band alignment (HSE06, as a correction to r2SCAN+rVV10) run on CrGaTeO6 (110) (P4_2nm) finished: lower of the HSE06 electron and hole injection barriers from GaAs = -0.88 eV, HSE06 hole injection barrier from GaAs at the lowest-energy surface = 2.93 eV, electron injection barrier from GaAs at the most stable face (HSE06) = -0.88 eV
band alignment (HSE06, as a correction to r2SCAN+rVV10) run on defect chalcopyrite mercury selenogallate (100) (I-4) (remark: about 0.3 eV more on a face of like energy) finished: lower of the HSE06 electron and hole injection barriers from GaAs = -1.11 eV, electron injection barrier from GaAs at the most stable face (HSE06) = -1.11 eV
band alignment (HSE06, as a correction to r2SCAN+rVV10) run on CuTbTe2 (10-12) (P3m1) (remark: a learned potential puts a cut that couldn't be used 0.11 J/m² lower; 4f levels left out) finished: lower of the HSE06 electron and hole injection barriers from GaAs = -0.34 eV, HSE06 hole injection barrier from GaAs at the lowest-energy surface = -0.34 eV, electron injection barrier from GaAs at the most stable face (HSE06) = -0.03 eV